rev-vdW-DF2 predicts that a fully strained (unrelaxed in-plane) epitaxial Os layer on W(110) (remark: the same calculation in r2SCAN+rVV10 missed its lab check on wetting; a layer relaxed to another structure in this method) has an energy per atom to bury the first monolayer under the substrate's top layer of 0.53 eV.